tetragonal AlZn₂Ti (P4/mmm, no. 123)
functional: r2SCAN meta-GGA
bulk modulus: 116 GPa

monoclinic GaIn₂LiI₄ (P2/m, no. 10)
functional: r²SCAN + SOC
valence spin splitting: 0.00 meV
valence spin splitting coefficient α: 0.00 eV Å
conduction spin splitting: 0.00 meV
conduction spin splitting coefficient α: 0.00 eV Å